r2SCAN with semicore states predicts that an O atom (bonded to 3 In at 2.06 to 2.12 Å) in amorphous InGaZnO4 generated with a cooling rate of 270 K/ps (quenched, defect-free, sample ID 6) (remark: such values missed their lab check; a learned potential made the glass) has a ¹⁷O QCC (C_Q) of 4.09 MHz.